First-principles data

According to PBEsol, Ge2Bi2Te5 (Cm, No. 8) (+2.25% uniaxial strain along [100]) has a calculated smallest direct gap of 0.393 eV.

According to LAK, HfN (F-43m) (+2% biaxial strain in the (110) plane) has a density of states within about 0.2 eV of the Fermi level of 0.298 states/eV per atom and a mean Fermi velocity of 7.886 10⁵ m/s.

According to PBE+D3, Na5AgF6 (P2/m) (+2.4% uniaxial strain along [100], other dimensions held) has a mean electron mass of 0.70 electron masses.

At the r2SCAN level, Co4HfTaSi4 (Cmmm, No. 65) (remark: doubtful: it includes the strain energy of another functional's geometry) shows an energy of formation of -0.57 eV per atom.

According to MACE-MPA-0+D3(BJ) (machine-learned potential), AgO4I (I-42m) (-1% biaxial strain in the (001) plane) (remark: doubtful: it relaxed to a cell whose proportions differ from the given one's by over 8%) has a lowest optical phonon at the zone centre (negative if imaginary) of 45.82 cm⁻¹.

At the r2SCAN level, NbRu2Al (Fm-3m, No. 225) (remark: without LO-TO splitting) shows a top optical phonon of 308 cm⁻¹.

According to PW91, TaNbCN (P3m1, No. 156) (at 2.5 GPa) has a calculated band gap of 0.00 eV.

According to PBEsol, ordered W0.5Mo0.5GeSi (C2/m, No. 12) (+1.5% biaxial strain in the (010) plane, other dimensions held) has a density of states within about 0.2 eV of the Fermi level of 0.172 states/eV per atom, an energy relative to the unstrained cell of 9.734 meV/atom and a mean in-plane stress, positive in tension of 7.149 GPa.